DFT results

r2SCAN gives the (001) surface plane of V<sub>3</sub>RbO<sub>8</sub> in P2<sub>1</sub>/m a surface energy of 0.2 J/m2.
HSE06 with spin-orbit coupling where it matters, averaged at 300 K, over all directions gives Zn<sub>2</sub>MgS<sub>3</sub> in Cmc2<sub>1</sub> a mean hole mass in HSE06 of 1.39 mₑ.
r²SCAN+rVV10 gives In<sub>3</sub>CuSb<sub>2</sub>Te<sub>2</sub> in Cmm2 a volume of 32 Å³/atom.
r²SCAN+rVV10 gives the (11-20) surface of Hg2TeS in P3m1 a surface energy of 0.2 J/m2.
band alignment in G0W0 (on r²SCAN's bands) predicts that the (100) surface plane of CdAs<sub>2</sub> in I4<sub>1</sub>22 has an ionisation energy by G0W0 of 5.91 eV and an electron affinity by G0W0 of 4.97 eV.
r2SCAN predicts that the (010) surface plane of Ga<sub>7</sub>Cd<sub>16</sub>BiAg<sub>8</sub>S<sub>32</sub> in Cm has a surface energy of 0.4 J/m2.
r²SCAN+rVV10 gives InAsS in P21/m a shear modulus of 33 GPa and a Young's modulus of 84 GPa.
r²SCAN+U gives TiRh<sub>3</sub>Fe<sub>4</sub>Zn<sub>4</sub>O<sub>16</sub> in P-1 a net magnetic moment of 0.0 μB/atom.
r2SCAN predicts that Ti6Co5 in Cmmm has a bulk modulus of 141 GPa.
r2SCAN gives the (130) surface of Sc4SiS2 in Cmcm a surface energy of 0.9 J/m2.
HSE06 gives Tl<sub>2</sub>Te<sub>3</sub>O<sub>7</sub> in P-1 a computed least direct gap of 3.77 eV and a computed band gap with spin-orbit coupling of 3.57 eV.
G₀W₀@r²SCAN predicts that AlLaCaO<sub>4</sub> in I4mm has a computed band gap by G0W0 of 5.44 eV.